Computed values

Crystal  Symmetry  Case  Theory  Remark  Surface energy γ [J/m2]
orthorhombic Ga2BN3  Imm2  (100) surface, slab thickness = 8.8 Å  vdW-DF2  doubtful: it includes the strain energy of another functional's geometry  1.34
orthorhombic ZrCoSi  Pnma  (001) surface, slab thickness = 7.0 Å  DFT (PBEsol)  -  2.79
tetragonal TaMo8  I4/mmm  (100) surface, slab thickness = 9.4 Å  DFT (PBEsol)  -  3.66
tetragonal NbIr5Ga4  P4/mmm  (110) surface, slab thickness = 6.2 Å  DFT (PBEsol)  -  2.08
rhombohedral PdGaO2  R-3m  (10-10) surface, slab thickness = 8.4 Å  DFT (PBEsol)  -  1.75
tetragonal Ga2SiSe  I-42d  (110) surface, slab thickness = 10.0 Å  PET-OMat-S (machine-learned potential)  -  0.60
tetragonal Cd2HgSSe2  I-4m2  (100) surface, slab thickness = 6.4 Å  DFT-LDA  doubtful: it includes the strain energy of another functional's geometry  0.43
tetragonal ScFe4As2  P42/mnm  (001) surface, slab thickness = 9.3 Å  HISS  doubtful: it includes the strain energy of another functional's geometry  0.78
Ca2Hf3O8  C2/m  (110) surface, 16.4 Å film  r2SCAN meta-GGA  -  1.26
orthorhombic strontium diiodide (SrI2)  Pbca  (010) surface, slab thickness = 15.2 Å  HSE06 hybrid DFT  -  0.17
tetragonal barium molybdate(VI)  -  (001) surface, slab thickness = 12.6 Å  DFT-LDA  doubtful: it includes the strain energy of another functional's geometry  0.58
Sc2InN  Cmcm  (001) surface, 4.5 Å film  r2SCAN meta-GGA  -  1.12